At the r2SCAN ΔSCF on r2SCAN+rVV10 geometries level, a surface Si atom (bonded to F and 2 Si, and to N of the adsorbate; 1.3 Å below the adsorbate-free surface's top heavy atom) beside intact adsorbed SiMe3(NMe2) on Si(100)-(2×1), with one F on each dimer atom (coverage 0.85 per nm²) (remark: its lab check passed, but had no case like this) shows a core-level Si 2p3/2 binding energy (from the vacuum level of the adsorbate-free surface, calibrated to one measured line) of 107.01 eV, a core-level Si 2p3/2 binding-energy shift (relative to the substrate's own line) of 1.46 eV, an initial-state part of the Si 2p3/2 shift (relative to the substrate's own line) of 1.16 eV and a final-state (screening) part of the Si 2p3/2 shift (relative to the substrate's own line) of 0.30 eV.
At the r2SCAN ΔSCF on r2SCAN+rVV10 geometries level, a surface Si atom (bonded to 4 O, and to N of the adsorbate; 1.5 Å below the adsorbate-free surface's top heavy atom) beside intact adsorbed SiMe3(NMe2) on amorphous SiO2 after drying, with 1.4 free OH/nm² and exposed, strained Si centers (adsorption density 0.69 nm⁻²) (remark: its lab check passed, but had no case like this; one small patch, and a learned potential made the glass; the surface is metastable, as it has a lower form) shows a core-level Si 2p3/2 binding energy (from the vacuum level of the adsorbate-free surface, calibrated to one measured line) of 108.98 eV, a core-level Si 2p3/2 binding-energy shift (relative to the substrate's own line) of 0.17 eV, an initial-state part of the Si 2p3/2 shift (relative to the substrate's own line) of 0.60 eV and a final-state (screening) part of the Si 2p3/2 shift (relative to the substrate's own line) of -0.43 eV.